DFT results

At the non-spin-polarized r2SCAN+rVV10//rev-vdW-DF2 level, the elementary step HfH(NH)* → Hf(NH)* + H* on the HfN(100) surface (remark: the same calculation in rev-vdW-DF2 missed its lab check; these minima needn't be the lowest) shows a forward reaction barrier relative to the local minimum directly before the TS of 1.105 eV and a reverse barrier from the local minimum just after the transition state of 0.254 eV. At the non-spin-polarized r2SCAN+rVV10//rev-vdW-DF2 level, the reaction SiIOCH(CH3)2* → CH3CH(CH3)O* + SiI* on C54-TiSi2(131) (remark: the same calculation in rev-vdW-DF2 missed its lab check; these minima needn't be the lowest) shows a forward reaction barrier relative to the local minimum directly before the TS of 0.464 eV and a reverse barrier from the local minimum just after the transition state of 0.198 eV. According to non-spin-polarized r2SCAN+rVV10//rev-vdW-DF2, the reaction AlCpCl* → AlCl* + (Cp)* on D023-ZrAl3(110) (remark: the same calculation in rev-vdW-DF2 missed its lab check; these minima needn't be the lowest) has a forward reaction barrier relative to the local minimum directly before the TS of 0.324 eV and a reverse barrier from the local minimum just after the transition state of 0.100 eV. According to non-spin-polarized r2SCAN+rVV10//rev-vdW-DF2, the surface reaction HCOOH(ads) + F(ads) → HCOO(ads) + HF(ads) on Ir(100) (remark: the same calculation in rev-vdW-DF2 missed its lab check; these minima needn't be the lowest) has a forward reaction barrier relative to the local minimum directly before the TS of 0.059 eV and a reverse barrier from the local minimum just after the transition state of 0.021 eV.